Calculated properties

PBEsol run on O4SiTi [#109] (remark: doubtful: the cell and its end members may not have kept one structure) finished: TiO2–SiO2 mixing energy (P42/mnm endmembers as reference) = 77.40 meV per atom